{"formula": "underdense amorphous InGaZnO4 of density 4.75 g/cm³", "case": "Ga atom (bonded to 4 O; 3.96 Å from the defect) at an O vacancy (charge +2; the missing O was bonded to 2 In and 1 Ga; nearest metals In at 1.9 Å, In at 2.5 Å, Ga at 2.7 Å, Ga at 3.4 Å and In at 3.8 Å)", "xc": "LAK on r2SCAN geometries", "remark": "such values missed their lab check; a learned potential made the glass", "⁷¹Ga quadrupole coupling C_Q (eQV_zz/h) [MHz]": 13.3}